Computed values

ωB97M-V/SMD//B3LYP-D4 with 12 explicit outer waters run on binding of the CN⁻ anion to [Zn(H2O)6]²⁺ yielding [Zn(CN)(H2O)5]⁺ + H2O in water, ligand, in any protonation state: cyanide (remark: this method missed its lab check; the method's mean absolute error on like measurements is 1.8 log units) finished: log10 of the binding constant at 25 °C = 6.9, standard Gibbs energy of reaction at 25 °C = -39.1 kJ/mol
r²SCAN+rVV10//rev-vdW-DF2 run on the reaction CH3CH2OH* + F* → CH3CH2O* + HF* on Ir(111) precovered with 11.6 F per nm², 1.03 nm² cell (remark: the same calculation in rev-vdW-DF2 missed its lab check on clean surfaces' barriers; only an estimate, as no saddle converged) finished: activation barrier from the separately adsorbed reactants = 0.34 eV, energy of the transition state less that on the clean surface, both relative to the gas = -1.33 eV